Calculated properties

| formula | symmetry | case | method | remark | result |
|---|---|---|---|---|---|
| LuIrF₆ | R3̄ | - | PBEsol | doubtful | me* 1.34 mₑ |
| PdIn2 | Fm-3m | - | r2SCAN | - | electronic density of states near the Fermi level (within about 0.4 eV) 0.380 states/eV per atom; GH 25.41 GPa; Hill Young's modulus EH 69.64 GPa; single-crystal elastic constant C11 122.0 GPa; single-crystal elastic constant C12 73.30 GPa; single-crystal elastic constant C44 26.16 GPa |
| ordered Hf₀.₅Zr₀.₅Se₁.₅Te₀.₅ | P3m1 | - | HSE06+D3(BJ) | - | lowest zone-centre optic mode frequency (negative when imaginary) 29.72 1/cm |
| CrB-type yttrium monosilicide | - | ε_biax = -1.5% in the (100) plane | r2SCAN | - | longest Si bond length in the first coordination shell 2.466 Å; (100) out-of-plane strain 0.943 % |